| Formula | Theory | Shortest film–substrate distance [angstrom] | Interface dipole [eV] |
|---|---|---|---|
| Fm-3m HfC(100) on Fm-3m NaF(100), fit 2 | r2SCAN+rVV10 | 2.59 | 1.56 |